DFT results

indium monobismuthide (InBi) [P-6m2, #187], mercury replacing indium, 1 in 18
functional: MACE-MPA-0 (machine-learned potential)
substitution energy: 0.0 eV

Fr2KAlCl6 [Fm-3m, #225], cesium replacing potassium, 1 in 4
functional: PET-MAD-S 1.6 (machine-learned potential)
substitution energy: 0.5 eV

Sb2SSeTe, tin replacing antimony (site 4 of 6) in a sheet, 1 in 18
functional: r²SCAN+SOC
remark: doubtful: it includes the strain energy of another functional's geometry
substitution energy: -0.3 eV

YZnSn [P63/mmc], La substituting for Y (next to 6 Zn), 1 in 12
functional: r²SCAN+D3(BJ)-ATM+SOC
remark: doubtful: it includes the strain energy of another functional's geometry
substitution energy: 0.1 eV

W3O8 [P2/c, #13], niobium replacing tungsten (site 1 of 2), 1 in 12
functional: r2SCAN meta-GGA
substitution energy: -2.6 eV

HfMn4In [F-43m, #216], titanium replacing hafnium, 1 in 4
functional: MACE-MPA-0 (machine-learned potential)
substitution energy: 0.3 eV

BaAu3Si [I4mm, #107], lithium replacing gold (9-fold site), 1 in 15
functional: r²SCAN+SOC
remark: doubtful: it includes the strain energy of another functional's geometry
substitution energy: -0.1 eV

A15 Mo3Pt [Pm-3n], Al substituting for Pt, 1 in 8
functional: r2SCAN meta-GGA
substitution energy: -0.6 eV

hexagonal ZrO [P-62m], P substituting for O, 1 in 18
functional: HSE06 hybrid DFT
substitution energy: 5.4 eV

AgHg2AlSe4 [I-42m, #121], indium replacing mercury, 1 in 8
functional: SevenNet-0+D3(BJ) (machine-learned potential)
substitution energy: -0.8 eV

NiTl2OsO6 [Fm-3m], In substituting for Ni, 1 in 4
functional: optB86b-vdW
remark: not the ground state; doubtful: it includes the strain energy of another functional's geometry
substitution energy: -2.2 eV

Si4C [C2, #5], phosphorus replacing silicon (site 4 of 5), 1 in 32
functional: r²SCAN+D4+SOC
substitution energy: 1.1 eV

cadmium diarsenide (CdAs2) [I4_122, #98], tantalum replacing cadmium, 1 in 8
functional: AM05
remark: doubtful: it includes the strain energy of another functional's geometry
substitution energy: 2.5 eV

Sn2Si3 [Cm, #8], arsenic replacing tin (site 1 of 4), 1 in 12
functional: vdW-DF3-opt2
remark: doubtful: it includes the strain energy of another functional's geometry
substitution energy: 0.4 eV

BaCu2Al3 [P6/mmm, #191], lithium replacing copper, 1 in 12
functional: SevenNet-0 (machine-learned potential)
substitution energy: 0.1 eV

TaCr2 [Fd-3m], Bi substituting for Ta, 1 in 8
functional: PET-OMat-S (machine-learned potential)
substitution energy: 2.5 eV

Y4Se3S [Pm-3m, #221], titanium replacing yttrium (next to 6 Se), 1 in 16
functional: optB88-vdW
remark: doubtful: it includes the strain energy of another functional's geometry
substitution energy: 2.1 eV

TiAu4 [C2/m, #12], bismuth replacing titanium, 1 in 6
functional: TM
remark: doubtful: it includes the strain energy of another functional's geometry
substitution energy: 2.1 eV

In4N2PAs [P3m1, #156], silicon replacing phosphorus, 1 in 4
functional: PET-MAD-S 1.6 (machine-learned potential)
substitution energy: 1.7 eV

MoSi2-type Ti2Pd, gold replacing palladium, 1 in 9
functional: r2SCAN meta-GGA
substitution energy: 0.4 eV

Zr2GaN [P63/mmc], Pb substituting for Zr, 1 in 16
functional: DFT-LDA
remark: doubtful: it includes the strain energy of another functional's geometry
substitution energy: 3.9 eV

BaCaZnIn [F-43m, #216], hafnium replacing calcium, 1 in 8
functional: TM
remark: doubtful: it includes the strain energy of another functional's geometry
substitution energy: 1.3 eV

plumbic oxide (PbO2) [Pnma, #62], gold replacing lead, 1 in 8
functional: r²SCAN+rVV10
substitution energy: 3.8 eV

W3SnS7Se [P3m1, #156], arsenic replacing sulfur (site 7 of 7), 1 in 21
functional: PET-OMAD-S (machine-learned potential)
remark: doubtful: it includes the strain energy of another functional's geometry
substitution energy: 1.6 eV

SrCaBi6 [P4/mmm, #123], cadmium replacing bismuth (next to 8 Bi and 4 Sr), 1 in 24
functional: DFT (PBEsol)
remark: doubtful
substitution energy: 0.3 eV

δ-FeAl3Si2 [Pbcn, #60], zinc replacing silicon, 1 in 8
functional: r²SCAN+rVV10
substitution energy: 0.5 eV

TiWPt2Si4 [P4/mmm, #123], tantalum replacing titanium, 1 in 4
functional: DFT (PBEsol)
substitution energy: 0.8 eV

Magnéli phase Ti5O9, manganese replacing titanium (site 1 of 6), 1 in 10
functional: r2SCAN meta-GGA
substitution energy: 2.3 eV

BaIr2RhGa4 [R-3m, #166], nickel replacing iridium, 1 in 8
functional: PET-OMat-S (machine-learned potential)
substitution energy: 0.4 eV

CaMnF6 [R-3, #148], copper replacing calcium, 1 in 4
functional: r2SCAN meta-GGA
substitution energy: 8.1 eV

TiMo7 [P4/mmm, #123], vanadium replacing molybdenum (site 2 of 4), 1 in 28
functional: PET-MAD-S 1.6 (machine-learned potential)
substitution energy: -0.1 eV

HfW3C4 [P-1], Nb substituting for W (site 2 of 2), 1 in 12
functional: r²SCAN+SOC
remark: doubtful: it includes the strain energy of another functional's geometry
substitution energy: -2.2 eV